r2SCAN+rVV10 run on triclinic La10C4I15 (P-1, no. 2), (0 0 1) facet finished: work function = 3.72 eV
r2SCAN's bands fitted to HSE06's (with spin-orbit coupling) run on cubic tin disulfide (Fd-3m, no. 227) finished: input bandgap (HSE06+SOC) = 2.15 eV
HSE06, on the structure from r2SCAN+rVV10, of the electrons alone, at long wavelengths run on rhombohedral BiSbTe3 (R3m, no. 160) finished: birefringence Δn calculated with HSE06 = 1.217, HSE06 refractive index = 5.227
DFT (r2SCAN) run on RaGa2O4 (P63) finished: shear modulus = 35 GPa, Young's modulus E = 92 GPa
DFT (r2SCAN) run on SrCaTi2O6 (Cmcm), (101) surface finished: γ_surf = 1.09 J m⁻²
r2SCAN+rVV10 run on orthorhombic Zr3ZnO (Cmcm, no. 63) finished: formation energy = -1.36 eV per atom
hybrid DFT (HSE06) run on monoclinic Mg2NbN3 (C2/c, no. 15) finished: theoretical band gap = 2.38 eV
DFT (r2SCAN) run on Sc6CN2 (C2/m) finished: phonon-limited resistivity at 300 K along the most conductive direction (r2SCAN, with any spin-orbit correction) = 20.03 micro-ohm cm